First-principles data

Calculations on ScAuO$_2$ (space group P6$_3$/mmc) with r²SCAN yield a V/N of 13.8 Å³/atom. Calculations on LiCa$_2$SbO (space group P4/mmm) with TASK yield an effective mass of electrons of 0.20 m₀. Calculations on Y$_3$Cu$_3$SiGe$_2$ (space group P-62m) with HSE yield a min. optical phonon freq. at Γ (imag. as negative) of 97.87 1/cm. Calculations on CaAgMgSi2 (space group I-4m2) with r²SCAN (remark: without LO-TO splitting) yield a maximum zone-center phonon frequency (no LO-TO splitting) of 458 1/cm. With DFT-LDA, we obtain for LaGa2Al2 (space group Fmmm) a density of states within about 0.4 eV of the Fermi energy of 0.408 states/eV per atom. Calculations on NbRu$_5$Si$_4$ (space group P4/mmm) with GGA-PBEsol yield a formation energy from the elements of -0.64 eV/atom. Calculations on MoAs2 (space group C2/m) (started as C2) with LAK yield a calculated bandgap energy of 0.00 eV. In experiments on MoAs2 (C2/m), the band gap is 0 eV (a metal, no gap). Calculations on Mg3BN3 (space group P4/mmm) with r²SCAN yield a formation energy from the elements of -0.99 eV/atom. With PET-OMAD-S (machine-learned potential), we obtain for ordered GaP$_{0.4}$As$_{0.4}$Sb$_{0.2}$ (space group R3m) (+1% biaxial strain in the (10-10) plane, other dimensions held) (remark: without LO-TO splitting) a maximum zone-center phonon frequency (no LO-TO splitting) of 343 1/cm. Calculations on Ta$_4$Hf$_3$NbC$_4$ (space group P1) with GGA-PBEsol yield a density of states within about 0.4 eV of the Fermi energy of 0.512 states/eV per atom, an isotropic shear modulus μ (Hill approximation) of 108.6 GPa, a VRH Young's modulus of 279.0 GPa, a highest Γ-point phonon frequency of the simulation cell of 680.1 1/cm, an enthalpy of mixing ΔH$_{mix}$ from the C2/m end members TaNbC and TaHfC of -1.613 meV/atom and a polycrystalline Poisson's ratio ν (Hill average) of 0.285. With GGA-PBEsol, we obtain for Sn$_3$TaC (space group Pm-3m) a density of states within about 0.2 eV of the Fermi energy of 0.857 states/eV per atom. With r²SCAN, we obtain for SrZn3Si (space group I4mm) a V/N of 19.2 Å³/atom. Calculations on ordered Cd$_{0.25}$Hg$_{0.75}$Te (space group I-42m) (+4.5% shear strain between [001] and [110]) with PET-OMat-S (machine-learned potential) yield a min. optical phonon freq. at Γ (imag. as negative) of 21.76 1/cm. With HISS, we obtain for CdThF6 (space group Fm-3m) (on the lattice of CaThF6) a min. optical phonon freq. at Γ (imag. as negative) of 56.47 1/cm. With DFT-LDA, we obtain for MgCu2SiTe3Se (space group Cm) a formation energy from the elements of -0.28 eV/atom. With HSE, we obtain for AlB$_3$N$_4$ (space group P-43m) (+3% uniaxial strain along [111], other dimensions held) a calculated bandgap energy of 4.94 eV. Calculations on BaCu2In (space group Pmma) with SevenNet-l3i5 (machine-learned potential) yield a bulk elastic modulus of 40 GPa. Calculations on Ru$_2$Cu$_3$ (space group I4/mmm) with MACE-MPA-0 (machine-learned potential) yield a formation energy from the elements of 0.28 eV/atom. With HSE, we obtain for Pt3O8 (space group R-3) a V/N of 10.4 Å³/atom. With OFR2, we obtain for Ti$_2$InN (space group R-3m) a calculated bandgap energy of 0.00 eV. In experiments on Ti2InN (Cr2AlC type, P63/mmc), the band gap is 0 eV (a metal, no gap). With M06-SX, we obtain for MgHgZnSe3 (space group Pmm2) a calculated bandgap energy of 1.64 eV. Calculations on TaNi$_2$In (space group Fm-3m) with SOGGA yield a formation energy from the elements of -0.22 eV/atom. Calculations on Na$_2$MnSnCl$_6$ (space group R3) (on the lattice of Na2MnSnBr6) with HSE yield a min. optical phonon freq. at Γ (imag. as negative) of 19.12 1/cm. With GGA-PBEsol, we obtain for ScAgSSe (space group R3m) a second-order elastic constant C$_{13}$ of 61.21 GPa, a second-order elastic constant C$_{33}$ of 146.8 GPa, a second-order elastic constant C$_{44}$ of 13.09 GPa, a polycrystalline Poisson's ratio ν (Hill average) of 0.373, a speed of sound (longitudinal, polycrystalline) of 4.450 km s⁻¹ and a polycrystalline transverse sound velocity of 2.005 km s⁻¹.